Computed values

Formula  Case  Theory  Remark  Bond cleavage energy at 0 K [eV]
gas-phase dissociation Hf(NMe2)(OH) → Hf(NMe2) + OH  -  B2GP-PLYP-D3(BJ)//ωB97X-D3(BJ)  not checked against measurements  5.68
splitting of a free CHBrI2 molecule into neutral CHBrI and I fragments  -  CCSD(T)//ωB97X-D3(BJ)  not checked against measurements  1.88
the gas-phase dissociation 1,4-C6H4F2 → C6H4F (SMILES Fc1cc[c]cc1) + F  parent molecule: 1,4-difluorobenzene  CCSD(T)//ωB97X-D3(BJ)  not checked against measurements  5.39
the gas-phase dissociation Hf(iPr)Cl3 → Hf(iPr)Cl2 + Cl  -  ωB97M-V//ωB97X-D3(BJ)  not checked against measurements  5.50